DFT results

rVV10 gives a neutral lithium interstitial defect in tellurium tetrabromide (TeBr₄) in No. 2 (30-atom supercell, Br-rich conditions) a defect formation energy of -2.09 eV.
HSE12 gives the Mg₄NbRh₅(101) surface in No. 123 (film 12.2 angstroms in thickness) a density of states within about 0.2 eV of the Fermi level of 0.318 states/eV per atom.
r2SCAN meta-GGA gives the (110) surface of MgTiAuAg in F-43m (6.8 Å film) a density of states within about 0.2 eV of the Fermi level of 0.949 states/eV per atom.
SevenNet-l3i5+D3(BJ) (machine-learned potential) predicts that Ba₂Sr₄TiO₈ in No. 139 has a bulk modulus of 86 GPa.
DFT (PBEsol) predicts that In substituting for Ru (14-fold site) in Ru2PtNiAl4 in P4mm (1 in 8) has a density of states within about 0.4 eV of the Fermi level of 0.338 states/eV per atom.
r2SCAN meta-GGA predicts that a neutral zirconium monovacancy in ZrAuGe₂ in No. 123 (32 atoms/cell) has a mean outward shift of the defect site's first shell of neighbours of -0.130 Å and a largest shift of a host atom of 0.158 Å.
B1WC predicts that a silver-on-cadmium substitution in chalcopyrite cadmium tin arsenide (on 1 of 8 sublattice sites) has a largest spin moment on one atom of 0.055 μB.
SevenNet-0 (machine-learned potential) predicts that the Y₆GeTe₃Se₂(010) surface in No. 12 (film 12.4 angstroms in thickness) has a surface energy of 0.58 J/m².